r2SCAN+rVV10 run on Pt2B (10-13) surface in P6_3/mmc finished: work function = 5.2 eV
r2SCAN run on SrNiN in P42/mmc, no spin finished: formation energy = -0.6 eV per atom
VASP (HSE06, coarse mesh) run on In4AsP3 at +1.5% strain finished: log10 of the direct electron Auger coefficient Cn = -30.57 cm⁶/s, height of the lowest X or L valley = 0.894 eV
r2SCAN run on rhombohedral MgNbF6 finished: density = 3.26 g/cm³, energy above competing phases = 13 meV/atom, cohesive energy = 5.15 eV/atom
r2SCAN+rVV10 run on GaI in Fm-3m finished: calculated band gap = 1.4 eV
Our DFT code (LDA) run on Pb impurity in Ag at 295 °C and −0.5 GPa (remark: positive pressure is hydrostatic tension) finished: solute's relaxation volume = 9.65 Å³, attempt frequency = 1.74 THz, activation energy of the solute's diffusion = 1.58 eV, log10 of the solute's D in cm²/s = -16.10
PBEsol run on zinc-blende SiC(111) with CN bound to its Si face (strain −2.3%) (remark: counted from the hydrogen-terminated face) finished: added surface stress = -3.69 N/m
PBEsol run on Ga4AsSb3 subjected to a strain of −2% finished: energy above the binaries = 22.1 meV per atom